Formula; Symmetry; Theory; Remark; Mixing enthalpy with respect to Cmmm Co2PtAl3 and Cmmm Co2NiAl3 [meV per atom]
Al6PtNiCo4; C2/m, #12; HSE06 hybrid DFT; doubtful; -67.26